First-principles data

Compound  Case  Theory  Remark  Result
SiO<sub>2</sub>/Si<sub>0.75</sub>Ge<sub>0.25</sub>(110) interface with the Si<sub>0.75</sub>Ge<sub>0.25</sub> strained to Si  Si dangling bond (backed by three Si, a centre of the Pb family) with added OH near the interface, 1.0 Å from interface 1 on the Si<sub>0.75</sub>Ge<sub>0.25</sub> side  r2SCAN  one site in one model; the site was built around H, so may be tight; a lower structure may be missing; its depth differs with its charge; not checked against measurements  free-radical OH binding energy (positive for binding), total charge 0 unchanged 4.66 eV; energy released on binding a free OH radical, E<sub>F</sub> at the VBM of Si<sub>0.75</sub>Ge<sub>0.25</sub> 4.66 eV; E<sub>b</sub> relative to an isolated OH radical (positive if bound), E<sub>F</sub> at midgap of Si<sub>0.75</sub>Ge<sub>0.25</sub> 4.66 eV; E<sub>b</sub>(OH) relative to the isolated OH radical, E<sub>b</sub> > 0 if bound, E<sub>F</sub> = E<sub>C</sub> of Si<sub>0.75</sub>Ge<sub>0.25</sub> 4.52 eV
Si dangling bond (backed by two Si and one Ge) with added OH near the interface of HfO2/SiO2 on Si0.5Ge0.5(001) strained to Si  0.6 Å below interface 1 on the Si<sub>0.5</sub>Ge<sub>0.5</sub> side, top SiO<sub>2</sub>/Si<sub>0.5</sub>Ge<sub>0.5</sub>(001) interface  HSE06  one site in one model; the site was built around H, so may be tight; a lower structure may be missing; its depth differs with its charge; not checked against measurements  free-radical OH binding energy (positive for binding), total charge 0 unchanged 4.66 eV; energy released on binding a free OH radical, E<sub>F</sub> at the VBM of Si<sub>0.5</sub>Ge<sub>0.5</sub> 4.66 eV; E<sub>b</sub> relative to an isolated OH radical (positive if bound), E<sub>F</sub> at midgap of Si<sub>0.5</sub>Ge<sub>0.5</sub> 4.59 eV; E<sub>b</sub>(OH) relative to the isolated OH radical, E<sub>b</sub> > 0 if bound, E<sub>F</sub> = E<sub>C</sub> of Si<sub>0.5</sub>Ge<sub>0.5</sub> 4.22 eV
Si dangling bond backed by Si_2O, with added OH, in the interface region of SiO<sub>2</sub> on a Si(001) substrate  z = 1.3 Å into Si, with z = 0 at interface 1  r2SCAN  one site in one model; the site was built around H, so may be tight; a lower structure may be missing; its depth differs with its charge; not checked against measurements  free-radical OH binding energy (positive for binding), total charge 0 unchanged 5.25 eV; ΔE<sub>b</sub> (positive if bound) relative to a free OH radical for E<sub>F</sub> = E<sub>VBM</sub>(Si) 5.24 eV; binding energy (positive if bound) relative to a free OH radical, Fermi level at mid-gap of Si 5.25 eV; E<sub>bind</sub> (gas-phase OH radical reference, >0 = bound), E<sub>F</sub> = E<sub>CBM</sub> of Si 5.25 eV